{"formula": "ordered Ba₀.₅Ca₀.₅Y₂O₄", "sg": "No. 216", "xc": "DFT (PBEsol)", "calculated direct gap Eg,dir [eV]": 4.112}